Simulation summary

TiRu5Si4(101) surface [#123], 5.8-Å-thick slab; PET-MAD-S 1.6 (machine-learned potential); surface formation energy 2.7 J/m2